formula, space group, theory, result
triclinic CoC₈O₄F₄·4H₂O, No. 2, r²SCAN+U+rVV10, mean spins with what they induce (Co) 3 μB
Cs2CuBr4, Pnma, r²SCAN+U+rVV10, mean spins with what they induce (Cu) 1 μB
tetragonal Li₆FeCl₈, No. 139, r²SCAN+U, mean spins with what they induce (Fe) 4 μB
orthorhombic SrTcO₃, No. 74, r²SCAN, mean spins with what they induce (Tc) 2.56 μB